benzene adsorbed on Mo(110), with half a layer of O in threefold hollows (2×1), molecularly adsorbed at 0.89 per nm²; r2SCAN+rVV10; Bader net charge on the adsorbed molecule or its fragments 0.08 e; Δφ upon adsorption -0.51 eV
GeH4 adsorbed on H-terminated Si(100)-(2×1) with one H per dimer atom, molecularly adsorbed at 0.85 per nm²; r2SCAN+rVV10; Bader net charge on the adsorbed molecule or its fragments 0.00 e; VL shift upon adsorption -0.02 eV
Ru(Me-amd)2(CO)2 adsorbed on Ru(0001) precovered with 12.6 Si per nm², 1.59 nm² cell, Me-amd: N,N'-dimethylacetamidinate; rev-vdW-DF2 (remark: the surface itself rearranges; an adsorbed state may be short-lived; the layer has a lower arrangement that the search missed; the search may have missed a lower arrangement of the layer); net adsorbate charge (Bader partitioning of the electron density) -0.01 e; work function shift upon adsorption -0.55 eV; highest harmonic wavenumber of the adsorbate 3055 cm⁻¹
MoOCl4(ads) on dehydrated amorphous SiO2, 1.4 free OH per 100 Å², strained Si exposed, molecularly adsorbed at 0.69 per nm²; r2SCAN+rVV10 (remark: one small patch, and a learned potential made the glass; the surface is metastable, as it has a lower form; at best metastable, as a reacted form is lower in r2SCAN+rVV10); Bader net charge on the adsorbed molecule or its fragments -0.04 e; VL shift upon adsorption -0.31 eV
tricarbonyl(2,3-dimethylbutadiene)ruthenium adsorbed on TiN(111), with a full layer of O in the places of the next N, molecularly adsorbed at 1.08 per nm²; r2SCAN+rVV10 (remark: an idealized termination); Bader net charge on the adsorbed molecule or its fragments 0.04 e; Δφ upon adsorption -0.13 eV
adsorbed CH2CCCHCHCHCO on Rh(211); rev-vdW-DF2; net adsorbate charge (Bader partitioning of the electron density) -0.81 e; ΔΦ (after minus before adsorption) at one adsorbate per 1.07 nm² -0.46 eV; highest harmonic wavenumber of the adsorbate 3066 cm⁻¹
CH3C(CH)OH adsorbed on Cu(111); rev-vdW-DF2; net adsorbate charge (Bader partitioning of the electron density) -0.29 e; ΔΦ (after minus before adsorption) at one adsorbate per 0.9 nm² -0.57 eV; highest harmonic wavenumber of the adsorbate 3210 cm⁻¹
CH3CCHC adsorbed on Ni/Si-terminated NiSi(111); rev-vdW-DF2; net adsorbate charge (Bader partitioning of the electron density) -2.15 e; ΔΦ (after minus before adsorption) at one adsorbate per 1.16 nm² -0.33 eV; highest harmonic wavenumber of the adsorbate 2998 cm⁻¹